ordered BaTe$_{0.25}$Se$_{0.75}$ (Pmmm), negative charge carriers (e⁻) | HSE06 with spin–orbit coupling | S at carrier concentration 1e+18 cm⁻³ and T = 900 K: -636 μV K⁻¹ | S at carrier concentration 1e+19 cm⁻³ and T = 900 K: -438 μV K⁻¹ | S at carrier concentration 1e+20 cm⁻³ and T = 900 K: -245 μV K⁻¹ | S at carrier concentration 1e+21 cm⁻³ and T = 900 K: -86 μV K⁻¹
Ag$_3$PSe$_4$ (Pmn2$_1$), holes | r²SCAN with spin–orbit coupling (remark: The undoped crystal's own electrons and holes change the coefficient by 10 μV/K or more up to 10¹⁹ per cm³ at 900 K, and the second set's often at heavier doping and lower temperature too. Those values hang on the gap, and on giving electrons and holes the same relaxation time. r2SCAN usually makes a gap too narrow. HSE06 gives these bands a gap of 1.40 eV) | S at carrier concentration 1e+18 cm⁻³ and T = 900 K: 94 μV K⁻¹ | S at carrier concentration 1e+19 cm⁻³ and T = 900 K: 522 μV K⁻¹ | S at carrier concentration 1e+20 cm⁻³ and T = 900 K: 340 μV K⁻¹ | S at carrier concentration 1e+21 cm⁻³ and T = 900 K: 147 μV K⁻¹
Cd$_3$SiO$_5$ (P4/nmm), holes | r²SCAN with spin–orbit coupling | S at carrier concentration 1e+18 cm⁻³ and T = 900 K: 856 μV K⁻¹ | S at carrier concentration 1e+19 cm⁻³ and T = 900 K: 659 μV K⁻¹ | S at carrier concentration 1e+20 cm⁻³ and T = 900 K: 461 μV K⁻¹ | S at carrier concentration 1e+21 cm⁻³ and T = 900 K: 266 μV K⁻¹
KNaGeO$_3$ (Pna2$_1$), negative charge carriers (e⁻) | r²SCAN with spin–orbit coupling | S at carrier concentration 1e+18 cm⁻³ and T = 900 K: -533 μV K⁻¹ | S at carrier concentration 1e+19 cm⁻³ and T = 900 K: -336 μV K⁻¹ | S at carrier concentration 1e+20 cm⁻³ and T = 900 K: -155 μV K⁻¹